Simulation summary

| Formula | Space group | System | Theory | Remark | Result | expt. |
|---|---|---|---|---|---|---|
| orthorhombic Zn₂HgO₃ | Fdd2 | at 300 K | r2SCAN | - | size of cubic forces relative to harmonic forces in per cent for classical thermal motion 24; % of heat-carrying phonon scattering from 4ph processes 22; coherence contribution to lattice thermal conductivity in percent 23 | - |
| monoclinic SnAg₃P₇ | P2₁/m | - | r2SCAN | - | highest polar LO phonon frequency 466 cm⁻¹ | - |
| tetragonal Ga₄GeSb₂Se | I4̄2m | - | r2SCAN+rVV10 | - | axial strain ε_a (%) at a volume strain of 1% 0.34; percentage change in lattice constant c for a volume change of 1% 0.32 | - |
| Mg2Pb | Fm-3m | holes | r2SCAN with spin–orbit coupling | The undoped crystal's own electrons and holes change the coefficient by 10 μV/K or more up to 10²⁰ per cm³ at 300 K, up to 10²⁰ at 600 K and up to 10²⁰ at 900 K, and the second set's often at heavier doping and lower temperature too. Those values, of which some even have their sign reversed, hang on the overlap, and on giving electrons and holes the same relaxation time. r2SCAN can close a real gap. HSE06 gives these bands no gap | Seebeck coefficient at room temperature and a carrier concentration of 1e+18 cm⁻³ -61 uV/K; Seebeck coefficient at room temperature and a carrier concentration of 1e+19 cm⁻³ -58 uV/K; Seebeck coefficient at room temperature and a carrier concentration of 1e+20 cm⁻³ -2 uV/K; Seebeck coefficient at room temperature and a carrier concentration of 1e+21 cm⁻³ 20 uV/K | - |
| monoclinic BiVO₄ (bismuth vanadate) | C2 | - | r2SCAN | - | high-frequency dielectric constant 4.53; ionic part of the relative permittivity 12.7; refractive index (RI) 2.13; birefringence 0.287; reflectance R (hν < E_g) 0.130; electronic part of the polarisability (α_el) 12.0 Å³ per formula unit | BiVO4 (phase not stated): refractive index 2.45 (at 670 nm, mean index) |
| Ni9O10 | P-1 | at 600 K | r2SCAN+U | - | frequency at 50% cumulative lattice thermal conductivity for 100 nm grains 99 cm⁻¹; frequency at 90% cumulative lattice thermal conductivity for 100 nm grains 223 cm⁻¹ | - |
| tetragonal MgNaAs | P4/nmm | - | r2SCAN with spin–orbit coupling | - | σ_aa/τ at zero doping and T = 900 K 0.00037 ×10¹⁸ per Ω m s; relaxation-time-normalized electrical conductivity of the undoped crystal parallel to the c axis at 900 K 0.00016 ×10¹⁸ per Ω m s | - |
| orthorhombic GaScS₃ | Pnma | - | r2SCAN | without LO-TO splitting | highest optical phonon frequency at Γ 403 cm⁻¹ | - |